DFT results

3C-SiC [F-43m], Pb on Si's site, neutral by r2SCAN + T-matrix (remark: not checked against measurements) -> resonance frequency for phonon scattering 3.4 THz
carbon [#227], substitutional Cl, +2 charge state with 1 unpaired e⁻ by r2SCAN + T-matrix (remark: not checked against measurements; leaves out scattering by the defect's spin or reorientation) -> resonance frequency for phonon scattering 7.7 THz